First-principles data

gas-phase reaction AlMe2(NiPr2) → AlHMe2 + iPrN=CMe2; ωB97M-V//PBE0-D3(BJ) (remark: not checked against measurements); Gibbs free energy change of the reaction at 700 K and 1 bar: 16 kJ mol⁻¹